Simulation summary

With rev-vdW-DF2, we obtain for the band of the rock of CH3 bonded to Si (mixed with the antisymmetric Si-C stretch of CH3 bonded to Si; motion of the slab's own bonds; the 2nd highest in wavenumber of 3 such; 5 modes per cell) at the reacting site after the step O-H* + HfCl4 → O-HfCl3* + HCl on α-cristobalite SiO2(101) with 2.4 OSiMe3 and 2.4 OH per nm² (1.6 nm² cell) (remark: such values missed their lab check in r2SCAN+rVV10; one of several forms of this termination; the product may have lower forms; less sure, as it couples to atoms that were held) a harmonic wavenumber (intensity-weighted mean) of 780 cm-1.